Relaxed structures from a DFT study of C substituting for Si at the coincidence interface of tetragonal MoSi2(110) with Ru(0001)

They can include metastable forms and reference structures, such as a clean host or a free molecule. Learned potentials proposed many of the starting structures, and made any amorphous part.

A periodic cell (CMo42Ru76Si83), relaxed in r2SCAN with the first 40 atoms held:
202
Lattice="11.2827 3.9183 0 2.2264 11.755 0 -0.1415 0.4858 22.0889" pbc="T T T"
Ru 4.517 6.763 18.339
Ru 7.718 11.385 18.328
Ru 2.118 11.882 18.348
Ru 8.414 4.146 18.404
Ru 5.794 4.339 18.433
Ru 3.049 4.601 18.406
Ru 10.044 6.391 18.44
Ru 10.327 11.201 18.42
Ru 9.198 13.716 18.431
Ru 4.152 2.087 18.53
Ru 1.459 2.294 18.458
Ru 1.868 7.049 18.457
Ru 11.603 8.72 18.48
Ru 8.821 8.961 18.473
Ru 7.291 6.722 18.571
Ru 6.128 9.218 18.63
Ru 3.401 9.275 18.559
Ru 4.854 11.588 18.589
Ru 11.992 13.379 18.613
Si 0.218 2.161 20.59
Si 4.746 4.825 20.564
Si 9.343 4.796 20.554
Si 2.537 6.048 20.6
Si 4.74 10 20.601
Si 9.266 10.03 20.606
Si 9.257 12.56 20.561
Mo 2.497 3.477 20.746
Mo 4.809 7.426 20.72
Si 2.464 8.647 20.668
Si 7.117 8.63 20.689
Mo 2.495 11.251 20.725
Mo 6.958 11.342 20.727
Mo 11.532 11.267 20.733
Si 4.717 12.712 20.682
Si 4.84 2.19 20.785
Mo 7.038 3.479 20.784
Si 7.064 5.976 20.786
Mo 9.29 7.379 20.767
Si 11.446 14.008 20.783
Si 11.501 8.676 20.881
Si 3.792 6.252 0.837
Si 6.017 10.163 0.844
Si 8.259 11.465 0.844
Si 1.521 2.324 0.873
Si 6.063 2.335 0.9
Si 3.779 3.629 0.863
Si 8.306 3.625 0.87
Mo 1.532 4.941 0.883
Mo 6.032 4.941 0.886
Mo 10.562 4.928 0.887
Si 8.307 6.242 0.885
Si 1.506 7.54 0.865
Si 10.522 7.534 0.919
Si 6.033 7.551 0.864
Mo 3.774 8.846 0.866
Mo 8.277 8.867 0.869
Si 10.544 10.163 0.86
Si 3.749 11.455 0.851
Mo 6.002 12.778 0.874
Mo 10.531 12.752 0.877
Si 12.806 14.075 0.877
Si 0.387 1.653 3.134
Mo 2.652 2.971 3.139
Mo 7.173 2.967 3.139
Si 4.914 4.282 3.141
Si 9.44 4.28 3.136
Si 2.639 5.577 3.141
Si 7.148 5.576 3.133
Mo 4.9 6.888 3.131
Mo 9.416 6.89 3.142
Si 2.651 8.2 3.124
Si 7.165 8.206 3.122
Si 11.692 8.203 3.147
Si 4.882 9.494 3.125
Si 9.401 9.501 3.128
Mo 2.632 10.805 3.134
Mo 7.145 10.81 3.132
Mo 11.665 10.805 3.136
Si 4.893 12.119 3.136
Si 9.41 12.116 3.133
Si 7.124 13.414 3.139
Si 11.647 13.407 3.129
Si 1.533 2.319 5.41
Si 6.051 2.324 5.407
Si 3.763 3.617 5.42
Si 8.289 3.613 5.401
Mo 1.515 4.924 5.398
Mo 6.039 4.914 5.383
Mo 10.554 4.919 5.397
Si 3.766 6.229 5.385
Si 8.301 6.231 5.397
Si 1.503 7.527 5.402
Si 6.009 7.529 5.386
Si 10.535 7.525 5.409
Mo 8.286 8.845 5.376
Mo 3.757 8.851 5.382
Si 6.029 10.161 5.397
Si 10.55 10.153 5.4
Si 3.748 11.448 5.4
Si 8.258 11.452 5.398
Mo 6.01 12.763 5.396
Mo 10.525 12.762 5.39
Si 12.8 14.068 5.399
Mo 4.918 6.89 7.552
Si 7.182 8.201 7.583
Si 4.892 9.483 7.646
Si 9.387 9.483 7.649
Mo 11.652 10.794 7.642
Si 11.643 13.388 7.635
Si 0.396 1.647 7.691
Mo 2.643 2.954 7.664
Mo 7.168 2.978 7.658
Si 4.896 4.307 7.683
Si 9.441 4.263 7.691
Si 7.159 5.57 7.655
Mo 9.422 6.861 7.657
Si 2.652 8.141 7.696
Si 11.668 8.183 7.663
Mo 2.641 10.783 7.662
Mo 7.131 10.808 7.656
Si 4.889 12.113 7.69
Si 9.39 12.107 7.665
Si 7.117 13.424 7.66
Si 2.646 5.573 7.786
Si 6.014 7.517 9.665
Si 10.486 10.235 9.824
Mo 10.521 12.735 9.841
Si 8.328 13.977 9.841
Si 12.717 14.004 9.834
Si 3.787 3.755 9.937
Mo 1.396 4.843 9.909
Mo 10.599 4.875 9.902
Mo 6.036 4.958 9.877
Si 10.445 7.59 9.93
Mo 3.781 8.793 9.874
Mo 8.245 8.828 9.865
Mo 6.002 12.821 9.902
Si 1.536 2.301 10.006
Si 8.285 3.667 10.036
Si 8.288 6.197 10.022
Si 6.056 10.141 10.021
Si 3.781 11.319 9.954
Si 1.587 7.396 10.076
Si 8.217 11.43 10.069
C 4.625 6.959 10.993
Ru 5.588 2.87 12.024
Ru 11.449 7.037 12.022
Ru 3.663 12.507 12.024
Ru 2.876 3.071 12.065
Ru 4.402 5.264 12.057
Ru 10.281 9.542 12.066
Ru 2.139 10.251 12.077
Ru 7.261 5.048 12.191
Ru 8.767 7.296 12.155
Ru 6.096 7.595 12.175
Ru 3.206 7.773 12.207
Ru 7.534 9.875 12.189
Ru 4.839 10.079 12.151
Ru 11.773 11.917 12.191
Ru 9.153 12.11 12.217
Ru 10.599 14.296 12.181
Ru 9.849 4.873 12.293
Ru 1.732 5.583 12.265
Ru 6.405 12.225 12.276
Ru 4.21 2.118 14.247
Ru 1.492 2.321 14.243
Ru 5.764 4.397 14.239
Ru 3.013 4.579 14.243
Ru 11.574 8.701 14.24
Ru 10.396 11.138 14.238
Ru 2.191 11.81 14.243
Ru 9.15 13.713 14.242
Ru 8.459 4.152 14.346
Ru 10.064 6.473 14.269
Ru 7.317 6.662 14.252
Ru 4.579 6.851 14.275
Ru 1.831 7.088 14.341
Ru 8.845 8.917 14.276
Ru 6.094 9.143 14.252
Ru 3.388 9.348 14.269
Ru 7.664 11.388 14.339
Ru 4.905 11.613 14.275
Ru 11.969 13.472 14.252
Ru 2.902 3.006 16.336
Ru 9.904 4.873 16.293
Ru 4.452 5.236 16.275
Ru 11.786 11.884 16.345
Ru 9.108 12.109 16.28
Ru 5.607 2.799 16.362
Ru 7.165 5.122 16.394
Ru 1.714 5.485 16.382
Ru 11.473 7.131 16.376
Ru 8.727 7.342 16.355
Ru 5.993 7.558 16.389
Ru 3.271 7.779 16.357
Ru 10.261 9.586 16.379
Ru 7.51 9.78 16.362
Ru 4.792 10.024 16.387
Ru 2.078 10.23 16.378
Ru 6.319 12.29 16.379
Ru 3.608 12.487 16.35
Ru 10.647 14.301 16.371

A periodic cell (CMo42Ru76Si83), relaxed in r2SCAN with the first 40 atoms held:
202
Lattice="11.2827 3.9183 0 2.2264 11.755 0 -0.1415 0.4858 22.0889" pbc="T T T"
Ru 4.517 6.763 18.339
Ru 7.718 11.385 18.328
Ru 2.118 11.882 18.348
Ru 8.414 4.146 18.404
Ru 5.794 4.339 18.433
Ru 3.049 4.601 18.406
Ru 10.044 6.391 18.44
Ru 10.327 11.201 18.42
Ru 9.198 13.716 18.431
Ru 4.152 2.087 18.53
Ru 1.459 2.294 18.458
Ru 1.868 7.049 18.457
Ru 11.603 8.72 18.48
Ru 8.821 8.961 18.473
Ru 7.291 6.722 18.571
Ru 6.128 9.218 18.63
Ru 3.401 9.275 18.559
Ru 4.854 11.588 18.589
Ru 11.992 13.379 18.613
Si 0.218 2.161 20.59
Si 4.746 4.825 20.564
Si 9.343 4.796 20.554
Si 2.537 6.048 20.6
Si 4.74 10 20.601
Si 9.266 10.03 20.606
Si 9.257 12.56 20.561
Mo 2.497 3.477 20.746
Mo 4.809 7.426 20.72
Si 2.464 8.647 20.668
Si 7.117 8.63 20.689
Mo 2.495 11.251 20.725
Mo 6.958 11.342 20.727
Mo 11.532 11.267 20.733
Si 4.717 12.712 20.682
Si 4.84 2.19 20.785
Mo 7.038 3.479 20.784
Si 7.064 5.976 20.786
Mo 9.29 7.379 20.767
Si 11.446 14.008 20.783
Si 11.501 8.676 20.881
Si 3.799 6.257 0.841
Si 6.024 10.168 0.848
Si 8.266 11.469 0.846
Si 1.528 2.327 0.875
Si 6.07 2.339 0.902
Si 3.785 3.633 0.864
Si 8.313 3.629 0.87
Mo 1.539 4.945 0.884
Mo 6.039 4.945 0.889
Mo 10.57 4.932 0.891
Si 8.314 6.246 0.887
Si 1.512 7.545 0.867
Si 10.528 7.538 0.921
Si 6.039 7.555 0.867
Mo 3.782 8.851 0.869
Mo 8.284 8.871 0.873
Si 10.551 10.168 0.864
Si 3.757 11.458 0.851
Mo 6.01 12.782 0.877
Mo 10.538 12.757 0.881
Si 12.813 14.079 0.88
Si 0.4 1.66 3.136
Mo 2.663 2.979 3.143
Mo 7.184 2.975 3.143
Si 4.928 4.291 3.144
Si 9.453 4.287 3.141
Si 2.652 5.586 3.146
Si 7.161 5.583 3.135
Mo 4.914 6.894 3.138
Mo 9.428 6.899 3.146
Si 2.665 8.207 3.13
Si 7.177 8.214 3.129
Si 11.703 8.211 3.146
Si 4.894 9.502 3.132
Si 9.412 9.508 3.135
Mo 2.646 10.812 3.138
Mo 7.16 10.816 3.138
Mo 11.678 10.813 3.142
Si 4.905 12.124 3.142
Si 9.425 12.124 3.14
Si 7.136 13.421 3.14
Si 11.66 13.415 3.131
Si 1.55 2.326 5.416
Si 6.068 2.332 5.4
Si 3.777 3.622 5.417
Si 8.307 3.624 5.406
Mo 1.532 4.936 5.402
Mo 6.051 4.934 5.396
Mo 10.564 4.939 5.396
Si 3.793 6.249 5.398
Si 8.318 6.242 5.403
Si 1.524 7.546 5.412
Si 6.028 7.54 5.395
Si 10.552 7.536 5.414
Mo 3.787 8.843 5.391
Mo 8.305 8.853 5.392
Si 6.049 10.172 5.405
Si 10.571 10.169 5.408
Si 3.766 11.458 5.426
Si 8.28 11.463 5.405
Mo 6.03 12.776 5.395
Mo 10.55 12.777 5.403
Si 12.82 14.079 5.397
Mo 4.91 6.882 7.646
Si 7.205 8.217 7.615
Mo 2.696 10.815 7.604
Si 0.417 1.649 7.709
Mo 2.656 2.98 7.679
Mo 7.179 2.999 7.66
Si 4.923 4.287 7.669
Si 9.486 4.252 7.673
Si 2.644 5.583 7.695
Si 7.176 5.588 7.668
Mo 9.445 6.876 7.67
Si 2.651 8.237 7.731
Si 11.687 8.193 7.673
Si 4.92 9.503 7.66
Si 9.423 9.509 7.659
Mo 7.173 10.822 7.653
Mo 11.691 10.804 7.66
Si 4.908 12.117 7.694
Si 9.431 12.13 7.674
Si 7.135 13.425 7.66
Si 11.696 13.428 7.668
Si 6.095 7.561 9.736
Si 8.24 3.724 9.922
Mo 10.574 4.813 9.901
Mo 1.487 4.892 9.906
Mo 6.033 4.974 9.888
Si 10.459 7.603 9.922
Mo 3.877 8.791 9.896
Mo 8.3 8.861 9.857
Si 10.54 10.293 9.863
Si 3.725 11.289 9.936
Mo 6.016 12.812 9.899
Mo 10.587 12.823 9.859
Si 8.352 13.958 9.859
Si 1.536 2.294 10.027
Si 3.827 3.66 9.96
Si 8.314 6.219 10.03
Si 3.755 6.252 10.003
Si 6.078 10.162 10.019
Si 1.584 7.518 10.071
Si 8.235 11.438 10.065
C 11.971 14.442 10.488
Ru 2.05 10.275 11.873
Ru 5.558 2.875 12.01
Ru 11.425 7.028 11.979
Ru 3.646 12.482 12.043
Ru 2.865 3.035 12.062
Ru 5.931 7.536 12.139
Ru 10.255 9.53 12.068
Ru 4.795 10.035 12.149
Ru 10.586 14.317 12.139
Ru 7.221 5.056 12.21
Ru 4.399 5.291 12.165
Ru 8.724 7.301 12.16
Ru 3.222 7.748 12.211
Ru 7.508 9.862 12.176
Ru 11.767 11.877 12.182
Ru 9.141 12.11 12.21
Ru 9.834 4.881 12.312
Ru 1.747 5.565 12.282
Ru 6.373 12.208 12.281
Ru 4.2 2.107 14.247
Ru 1.475 2.313 14.245
Ru 7.288 6.673 14.246
Ru 11.566 8.693 14.236
Ru 6.08 9.123 14.246
Ru 10.379 11.129 14.239
Ru 2.175 11.773 14.222
Ru 8.441 4.146 14.345
Ru 5.773 4.368 14.274
Ru 2.991 4.554 14.263
Ru 10.046 6.482 14.261
Ru 4.558 6.849 14.25
Ru 1.816 7.096 14.34
Ru 8.824 8.912 14.273
Ru 3.357 9.349 14.27
Ru 7.653 11.377 14.329
Ru 4.886 11.599 14.271
Ru 11.944 13.462 14.255
Ru 9.13 13.704 14.26
Ru 2.892 2.992 16.343
Ru 9.899 4.871 16.288
Ru 4.445 5.235 16.277
Ru 11.779 11.875 16.349
Ru 9.098 12.1 16.283
Ru 3.594 12.477 16.344
Ru 5.597 2.787 16.373
Ru 7.167 5.125 16.387
Ru 1.706 5.483 16.373
Ru 11.465 7.127 16.373
Ru 8.72 7.339 16.354
Ru 5.981 7.555 16.383
Ru 3.265 7.775 16.354
Ru 10.255 9.581 16.377
Ru 7.498 9.777 16.364
Ru 4.784 10.014 16.366
Ru 2.065 10.224 16.374
Ru 6.31 12.279 16.377
Ru 10.636 14.301 16.371

A periodic cell (CMo42Ru76Si83), relaxed in r2SCAN with the first 40 atoms held:
202
Lattice="11.2827 3.9183 0 2.2264 11.755 0 -0.1415 0.4858 22.0889" pbc="T T T"
Ru 4.517 6.763 18.339
Ru 7.718 11.385 18.328
Ru 2.118 11.882 18.348
Ru 8.414 4.146 18.404
Ru 5.794 4.339 18.433
Ru 3.049 4.601 18.406
Ru 10.044 6.391 18.44
Ru 10.327 11.201 18.42
Ru 9.198 13.716 18.431
Ru 4.152 2.087 18.53
Ru 1.459 2.294 18.458
Ru 1.868 7.049 18.457
Ru 11.603 8.72 18.48
Ru 8.821 8.961 18.473
Ru 7.291 6.722 18.571
Ru 6.128 9.218 18.63
Ru 3.401 9.275 18.559
Ru 4.854 11.588 18.589
Ru 11.992 13.379 18.613
Si 0.218 2.161 20.59
Si 4.746 4.825 20.564
Si 9.343 4.796 20.554
Si 2.537 6.048 20.6
Si 4.74 10 20.601
Si 9.266 10.03 20.606
Si 9.257 12.56 20.561
Mo 2.497 3.477 20.746
Mo 4.809 7.426 20.72
Si 2.464 8.647 20.668
Si 7.117 8.63 20.689
Mo 2.495 11.251 20.725
Mo 6.958 11.342 20.727
Mo 11.532 11.267 20.733
Si 4.717 12.712 20.682
Si 4.84 2.19 20.785
Mo 7.038 3.479 20.784
Si 7.064 5.976 20.786
Mo 9.29 7.379 20.767
Si 11.446 14.008 20.783
Si 11.501 8.676 20.881
Si 3.806 6.249 0.838
Si 6.031 10.158 0.845
Si 3.763 11.449 0.849
Si 8.272 11.459 0.843
Si 1.534 2.318 0.87
Si 6.077 2.33 0.9
Si 3.794 3.625 0.858
Si 8.319 3.62 0.867
Mo 1.546 4.937 0.881
Mo 6.046 4.937 0.887
Mo 10.576 4.923 0.887
Si 8.321 6.237 0.884
Si 1.519 7.536 0.865
Si 6.045 7.546 0.865
Si 10.534 7.528 0.918
Mo 3.788 8.842 0.867
Mo 8.29 8.862 0.871
Si 10.557 10.159 0.861
Mo 10.545 12.748 0.879
Mo 6.016 12.773 0.875
Si 12.819 14.07 0.877
Si 0.412 1.643 3.127
Mo 2.678 2.963 3.131
Mo 7.2 2.959 3.141
Si 4.942 4.274 3.137
Si 9.464 4.27 3.13
Si 2.666 5.57 3.14
Si 7.175 5.568 3.129
Mo 4.925 6.881 3.136
Mo 9.44 6.881 3.142
Si 2.677 8.191 3.126
Si 7.189 8.197 3.126
Si 11.715 8.194 3.139
Si 4.907 9.485 3.126
Si 9.424 9.49 3.131
Mo 2.657 10.794 3.136
Mo 7.172 10.797 3.133
Mo 11.69 10.797 3.137
Si 4.919 12.107 3.134
Si 9.436 12.106 3.135
Si 7.151 13.403 3.137
Si 11.672 13.397 3.128
Si 1.574 2.302 5.384
Si 6.092 2.31 5.405
Si 3.806 3.599 5.403
Si 8.327 3.602 5.401
Mo 1.545 4.918 5.387
Mo 6.074 4.917 5.383
Mo 10.592 4.908 5.391
Si 3.812 6.221 5.394
Si 8.335 6.219 5.397
Si 1.536 7.511 5.399
Si 6.041 7.517 5.394
Si 10.572 7.513 5.405
Mo 3.797 8.83 5.397
Mo 8.319 8.829 5.389
Si 6.064 10.149 5.403
Si 10.587 10.139 5.404
Si 3.789 11.438 5.403
Si 8.295 11.437 5.401
Mo 6.052 12.74 5.383
Mo 10.568 12.742 5.397
Si 12.836 14.059 5.397
Si 0.457 1.645 7.637
Mo 2.728 2.958 7.563
Si 4.961 4.254 7.644
Mo 9.455 6.854 7.649
Si 7.213 8.187 7.615
Mo 7.179 10.788 7.645
Si 11.683 13.377 7.638
Mo 7.228 2.962 7.651
Si 9.495 4.262 7.695
Si 2.67 5.516 7.697
Si 7.201 5.551 7.665
Mo 4.921 6.859 7.657
Si 11.733 8.124 7.667
Si 2.679 8.16 7.68
Si 4.936 9.481 7.667
Si 9.44 9.47 7.654
Mo 2.686 10.768 7.662
Mo 11.723 10.752 7.676
Si 4.924 12.136 7.714
Si 9.444 12.087 7.673
Si 7.177 13.399 7.651
Si 6.112 7.509 9.752
Mo 10.58 12.725 9.846
Si 12.775 14.03 9.829
Si 3.893 3.575 9.881
Mo 1.54 4.622 9.923
Mo 6.078 4.927 9.872
Mo 10.683 4.92 9.885
Si 10.455 7.58 9.906
Mo 3.817 8.793 9.889
Mo 8.307 8.84 9.854
Si 10.551 10.204 9.862
Si 3.858 11.329 9.927
Mo 6.084 12.787 9.88
Si 8.41 13.948 9.856
Si 8.384 3.672 10.048
Si 3.777 6.211 9.996
Si 8.334 6.184 10.02
Si 6.094 10.123 10.031
Si 1.559 7.434 10.095
Si 8.241 11.431 10.056
C 1.352 2.548 10.765
Ru 1.381 0.809 11.915
Ru 5.541 2.873 11.989
Ru 2.853 3.079 12.015
Ru 4.401 5.298 12.145
Ru 11.354 7.153 12.086
Ru 5.914 7.569 12.144
Ru 10.225 9.57 12.112
Ru 2.102 10.259 12.103
Ru 7.208 5.061 12.203
Ru 1.719 5.58 12.246
Ru 8.695 7.304 12.158
Ru 3.214 7.729 12.216
Ru 7.5 9.871 12.179
Ru 4.793 10.067 12.156
Ru 11.746 11.909 12.203
Ru 9.119 12.127 12.217
Ru 10.577 14.306 12.184
Ru 9.812 4.863 12.265
Ru 6.363 12.216 12.272
Ru 4.179 2.115 14.24
Ru 2.99 4.564 14.24
Ru 4.549 6.85 14.242
Ru 11.557 8.715 14.239
Ru 6.073 9.139 14.246
Ru 2.178 11.822 14.222
Ru 1.469 2.323 14.282
Ru 8.438 4.158 14.345
Ru 5.763 4.375 14.275
Ru 10.014 6.46 14.273
Ru 7.271 6.678 14.251
Ru 1.807 7.095 14.345
Ru 8.811 8.914 14.286
Ru 3.363 9.345 14.266
Ru 10.369 11.15 14.25
Ru 7.639 11.391 14.331
Ru 4.873 11.623 14.267
Ru 11.942 13.475 14.252
Ru 9.126 13.718 14.251
Ru 2.892 3.008 16.345
Ru 9.894 4.869 16.301
Ru 4.439 5.241 16.273
Ru 11.773 11.886 16.349
Ru 9.091 12.111 16.282
Ru 5.588 2.791 16.367
Ru 7.159 5.13 16.387
Ru 1.707 5.487 16.381
Ru 11.452 7.135 16.38
Ru 8.711 7.344 16.353
Ru 5.972 7.56 16.384
Ru 3.264 7.778 16.353
Ru 10.249 9.588 16.378
Ru 7.494 9.781 16.363
Ru 4.779 10.025 16.362
Ru 2.066 10.234 16.375
Ru 6.305 12.286 16.386
Ru 3.594 12.485 16.352
Ru 10.634 14.306 16.372

A periodic cell (CMo42Ru76Si83), relaxed in r2SCAN with the first 40 atoms held:
202
Lattice="11.2827 3.9183 0 2.2264 11.755 0 -0.1415 0.4858 22.0889" pbc="T T T"
Ru 4.517 6.763 18.339
Ru 7.718 11.385 18.328
Ru 2.118 11.882 18.348
Ru 8.414 4.146 18.404
Ru 5.794 4.339 18.433
Ru 3.049 4.601 18.406
Ru 10.044 6.391 18.44
Ru 10.327 11.201 18.42
Ru 9.198 13.716 18.431
Ru 4.152 2.087 18.53
Ru 1.459 2.294 18.458
Ru 1.868 7.049 18.457
Ru 11.603 8.72 18.48
Ru 8.821 8.961 18.473
Ru 7.291 6.722 18.571
Ru 6.128 9.218 18.63
Ru 3.401 9.275 18.559
Ru 4.854 11.588 18.589
Ru 11.992 13.379 18.613
Si 0.218 2.161 20.59
Si 4.746 4.825 20.564
Si 9.343 4.796 20.554
Si 2.537 6.048 20.6
Si 4.74 10 20.601
Si 9.266 10.03 20.606
Si 9.257 12.56 20.561
Mo 2.497 3.477 20.746
Mo 4.809 7.426 20.72
Si 2.464 8.647 20.668
Si 7.117 8.63 20.689
Mo 2.495 11.251 20.725
Mo 6.958 11.342 20.727
Mo 11.532 11.267 20.733
Si 4.717 12.712 20.682
Si 4.84 2.19 20.785
Mo 7.038 3.479 20.784
Si 7.064 5.976 20.786
Mo 9.29 7.379 20.767
Si 11.446 14.008 20.783
Si 11.501 8.676 20.881
Si 3.793 6.254 0.836
Si 6.017 10.164 0.842
Si 8.259 11.466 0.842
Si 1.522 2.324 0.871
Si 6.064 2.337 0.899
Si 3.78 3.63 0.862
Si 8.307 3.627 0.868
Mo 1.534 4.943 0.88
Mo 6.032 4.942 0.885
Mo 10.563 4.928 0.886
Si 8.307 6.242 0.882
Si 1.508 7.542 0.863
Si 10.522 7.534 0.917
Si 6.032 7.551 0.863
Mo 3.775 8.848 0.865
Mo 8.277 8.867 0.867
Si 10.544 10.165 0.857
Si 3.75 11.455 0.851
Mo 6.003 12.778 0.872
Mo 10.532 12.754 0.876
Si 12.807 14.076 0.876
Si 0.388 1.653 3.131
Mo 2.655 2.972 3.133
Mo 7.172 2.973 3.136
Si 4.917 4.286 3.14
Si 9.441 4.281 3.135
Si 2.643 5.581 3.141
Si 7.149 5.578 3.13
Mo 4.902 6.89 3.132
Mo 9.416 6.891 3.137
Si 2.655 8.203 3.12
Si 7.162 8.206 3.115
Si 11.693 8.205 3.138
Si 4.882 9.496 3.128
Si 9.399 9.501 3.122
Mo 2.635 10.806 3.135
Mo 7.145 10.811 3.128
Mo 11.668 10.808 3.128
Si 4.894 12.12 3.135
Si 9.412 12.119 3.13
Si 7.126 13.416 3.136
Si 11.649 13.412 3.127
Si 1.535 2.32 5.404
Si 6.054 2.326 5.403
Si 3.765 3.619 5.408
Si 8.291 3.614 5.402
Mo 1.524 4.917 5.381
Mo 6.035 4.928 5.39
Mo 10.554 4.922 5.391
Si 3.775 6.24 5.399
Si 8.299 6.229 5.395
Si 1.511 7.538 5.379
Si 6.007 7.531 5.387
Si 10.535 7.522 5.394
Mo 3.764 8.845 5.394
Mo 8.278 8.837 5.365
Si 6.028 10.162 5.398
Si 10.554 10.158 5.382
Si 3.749 11.451 5.402
Si 8.258 11.455 5.387
Mo 6.01 12.769 5.391
Mo 10.523 12.773 5.377
Si 12.8 14.072 5.407
Mo 11.642 10.779 7.548
Mo 4.897 6.876 7.647
Si 7.178 8.201 7.605
Si 11.666 8.184 7.639
Si 9.383 9.473 7.574
Mo 7.137 10.808 7.631
Si 9.391 12.108 7.645
Si 0.4 1.646 7.683
Mo 2.643 2.977 7.66
Mo 7.17 2.983 7.652
Si 9.446 4.25 7.692
Si 4.907 4.286 7.664
Si 2.612 5.602 7.72
Si 7.161 5.568 7.67
Mo 9.426 6.855 7.651
Si 2.622 8.185 7.743
Si 4.894 9.495 7.664
Mo 2.642 10.805 7.66
Si 4.897 12.118 7.686
Si 7.122 13.42 7.659
Si 11.646 13.368 7.658
Si 6.083 7.539 9.735
Si 10.463 10.215 9.664
Mo 8.305 8.845 9.833
Mo 10.479 12.726 9.833
Si 12.753 13.849 9.846
Si 8.35 13.963 9.844
Si 3.83 3.679 9.94
Mo 1.469 4.848 9.89
Mo 10.61 4.857 9.9
Mo 6.025 4.968 9.889
Si 10.442 7.539 9.91
Mo 3.858 8.85 9.906
Si 3.787 11.358 9.937
Mo 6.013 12.82 9.901
Si 1.525 2.305 10.005
Si 8.314 3.644 10.035
Si 8.298 6.183 10.027
Si 3.658 6.313 10.02
Si 6.074 10.137 10.018
Si 8.224 11.423 10.068
C 11.879 10.411 10.948
Ru 5.575 2.864 12.012
Ru 2.854 3.094 12.035
Ru 11.414 7.011 11.999
Ru 10.243 9.554 12.042
Ru 3.641 12.507 12.031
Ru 8.739 7.303 12.148
Ru 5.957 7.534 12.14
Ru 2.126 10.246 12.084
Ru 7.228 5.054 12.2
Ru 4.421 5.284 12.168
Ru 3.262 7.721 12.208
Ru 7.521 9.854 12.172
Ru 4.822 10.046 12.176
Ru 11.788 11.94 12.151
Ru 9.121 12.117 12.22
Ru 10.593 14.289 12.186
Ru 9.839 4.864 12.293
Ru 1.765 5.546 12.307
Ru 6.396 12.201 12.268
Ru 4.204 2.103 14.241
Ru 1.494 2.328 14.246
Ru 7.305 6.674 14.246
Ru 4.573 6.85 14.244
Ru 10.41 11.159 14.236
Ru 2.19 11.809 14.246
Ru 9.149 13.712 14.25
Ru 8.455 4.152 14.343
Ru 5.78 4.378 14.273
Ru 3.035 4.539 14.295
Ru 10.057 6.479 14.258
Ru 11.567 8.694 14.256
Ru 8.844 8.913 14.276
Ru 6.097 9.126 14.25
Ru 3.38 9.341 14.262
Ru 7.661 11.375 14.329
Ru 4.906 11.61 14.27
Ru 11.969 13.492 14.275
Ru 1.839 7.118 14.351
Ru 9.903 4.877 16.29
Ru 4.461 5.244 16.287
Ru 11.785 11.891 16.349
Ru 9.104 12.105 16.28
Ru 3.608 12.487 16.35
Ru 5.603 2.788 16.368
Ru 2.9 2.991 16.351
Ru 7.173 5.128 16.387
Ru 1.715 5.485 16.37
Ru 11.469 7.127 16.381
Ru 8.728 7.344 16.353
Ru 5.987 7.556 16.384
Ru 3.28 7.783 16.359
Ru 10.258 9.589 16.377
Ru 7.509 9.778 16.365
Ru 4.793 10.017 16.368
Ru 2.083 10.226 16.39
Ru 6.322 12.284 16.377
Ru 10.643 14.304 16.378
